First-principles data

According to PBE, rhombohedral Sb (space group R-3m) (-2% biaxial strain in the (0001) plane) (remark: doubtful: the k-mesh, or the interpolation on it, may be too coarse) has a density of electronic states g(E) within roughly 0.2 eV on either side of the Fermi level of 0.144 states/eV per atom.

At the PBEsol level, Nb2TaC3 (space group P-3m1, #164) shows a density of electronic states g(E) within roughly 0.2 eV on either side of the Fermi level of 0.318 states/eV per atom, a Hill shear modulus of 218.1 GPa, a Young's modulus (Voigt–Reuss–Hill average) of 535.5 GPa, a C11 of 604.4 GPa, a C12 of 169.3 GPa and a C13 of 210.7 GPa.

At the r2SCAN level, AuCu3-type ScGa3 (under biaxial strain of -2.25% in the (111) plane, other dimensions fixed) shows a density of electronic states g(E) within roughly 0.2 eV on either side of the Fermi level of 0.396 states/eV per atom, an unscreened plasma energy averaged over polarisation directions of 6.978 eV, a bare in-plane plasma frequency ωp,ab of 6.888 eV, an intraband plasma frequency ωp (E ∥ c) of 7.155 eV, a ρ × λ (directional average) of 9.687 10⁻¹⁶ Ω m² and a ρλ figure of merit for basal-plane transport of 10.01 10⁻¹⁶ Ω m².

At the PBEsol level, ZrWAl6 (space group P4/mmm, #123) shows a density of electronic states g(E) within roughly 0.2 eV on either side of the Fermi level of 0.373 states/eV per atom, a Hill shear modulus of 92.41 GPa, a Young's modulus (Voigt–Reuss–Hill average) of 223.6 GPa, a C11 of 211.7 GPa, a C12 of 124.0 GPa and a C13 of 55.30 GPa.

When unstrained Ag (Fm-3m) is measured, the plasma energy is 9 eV (approximate, Drude plasma energy), the plasma energy is 9 eV and the plasma energy is 9.2 eV (Drude fit with constant interband permittivity). According to WC, Ag (space group Fm-3m) (-3% biaxial strain in the (001) plane) has a density of electronic states g(E) within roughly 0.2 eV on either side of the Fermi level of 0.257 states/eV per atom, an average electron speed at the Fermi level of 14.52 10⁵ m/s, an unscreened plasma energy averaged over polarisation directions of 9.348 eV, a bare in-plane plasma frequency ωp,ab of 9.339 eV, an intraband plasma frequency ωp (E ∥ c) of 9.364 eV and a ρ × λ (directional average) of 8.374 10⁻¹⁶ Ω m².

According to PBE, AuZn2 (space group Fm-3m, #225) has a density of electronic states g(E) within roughly 0.2 eV on either side of the Fermi level of 0.356 states/eV per atom and an average electron speed at the Fermi level of 11.44 10⁵ m/s.

At the PW91 level, B2 ScAg (space group Pm-3m) (at 7.5 GPa) shows a density of electronic states g(E) within roughly 0.2 eV on either side of the Fermi level of 0.809 states/eV per atom and an average electron speed at the Fermi level of 4.533 10⁵ m/s.

At the optB88-vdW level, HfZrC2 (space group P4/mmm) shows a density of electronic states g(E) within roughly 0.2 eV on either side of the Fermi level of 0.140 states/eV per atom.

According to LDA, Y2Si (space group R-3m, #166) has a density of electronic states g(E) within roughly 0.2 eV on either side of the Fermi level of 1.217 states/eV per atom, an average electron speed at the Fermi level of 2.343 10⁵ m/s, an unscreened plasma energy averaged over polarisation directions of 2.853 eV, a bare in-plane plasma frequency ωp,ab of 2.888 eV, an intraband plasma frequency ωp (E ∥ c) of 2.781 eV and a ρ × λ (directional average) of 19.75 10⁻¹⁶ Ω m².

At the r2SCAN level, NbWMo2 (space group Cmmm, #65) shows a density of electronic states g(E) within roughly 0.2 eV on either side of the Fermi level of 0.422 states/eV per atom, an average electron speed at the Fermi level of 7.437 10⁵ m/s, an unscreened plasma energy averaged over polarisation directions of 7.235 eV and a ρ × λ (directional average) of 8.702 10⁻¹⁶ Ω m².

According to LDA, Zr3MoAl2N2 (space group P3m1, #156) (at the lattice parameters of Ti3MoAl2N2) has a density of electronic states g(E) within roughly 0.2 eV on either side of the Fermi level of 0.335 states/eV per atom.

According to r2SCAN, Ca3GeP (space group Pm-3m, #221) has a density of electronic states g(E) within roughly 0.2 eV on either side of the Fermi level of 0.875 states/eV per atom, a Hill shear modulus of 24.11 GPa, a Young's modulus (Voigt–Reuss–Hill average) of 59.81 GPa, a C11 of 89.73 GPa, a C12 of 12.73 GPa and a C44 of 17.46 GPa.